CH₃C(CH)N(ads) → CH₃CN(ads) + CH(ads) on NiSi(010) (Ni–Si termination, axis order b < a < c) | harmonic transition-state theory on RPBE//rev-vdW-DF2 (remark: the barrier may be too low, as DFT didn't follow the whole path) | 200 °C forward rate constant, log10(k/s⁻¹): 0.0 | 300 °C forward rate constant, log10(k/s⁻¹): 2.3 | 400 °C forward rate constant, log10(k/s⁻¹): 3.9 | common logarithm of the rate constant of the back reaction in s⁻¹ per site, at 300 °C and unit coverages: 0.3
HCl(ads) → Cl(ads) + H(ads) on Rh(211) with 5.6 Cl atoms per nm² preadsorbed, 1.07 nm² of surface per periodic cell | harmonic transition-state theory on rev-vdW-DF2 (remark: this method missed its lab check on clean surfaces' barriers) | 200 °C forward rate constant, log10(k/s⁻¹): 12.8 | 300 °C forward rate constant, log10(k/s⁻¹): 12.8 | 400 °C forward rate constant, log10(k/s⁻¹): 12.8 | common logarithm of the rate constant of the back reaction in s⁻¹ per site, at 300 °C and unit coverages: 8.2
*Mo(N(CH₃)₂)4 → *Mo(CH₃NCH₂)(N(CH₃)₂)3 + *H over O/Mo(321) (O precoverage 10.8 atoms/nm²), 1.67 nm² of surface per periodic cell | harmonic transition-state theory on rev-vdW-DF2 (remark: this method missed its lab check on clean surfaces' barriers; the layer rearranges into a higher form than its reference, and a lower one may exist; may be too fast, as any rise to the separated fragments isn't counted) | 200 °C forward rate constant, log10(k/s⁻¹): 8.9 | 300 °C forward rate constant, log10(k/s⁻¹): 9.6 | 400 °C forward rate constant, log10(k/s⁻¹): 10.1 | log10 of the reactive sticking probability at 300 °C, assuming no blocking by the layer: 0.0
reaction Ru(cymene)(tmm)* + O* → Ru(cyclo[C(C(CH3)2)CHCHC(CH3)CHCH])(tmm)* + OH* on Ru(0001) precovered with 7.5 O per nm², 1.59 nm² cell, cymene: p-cymene, tmm: trimethylenemethane | harmonic transition-state theory on rev-vdW-DF2 (remark: this method missed its lab check on clean surfaces' barriers; may be too fast, as any rise to the separated fragments isn't counted) | base-10 logarithm of the per-site forward rate constant in s⁻¹ at 200 °C and unit coverages: 1.0 | base-10 logarithm of the per-site forward rate constant in s⁻¹ at 300 °C and unit coverages: 3.2 | base-10 logarithm of the per-site forward rate constant in s⁻¹ at 400 °C and unit coverages: 4.8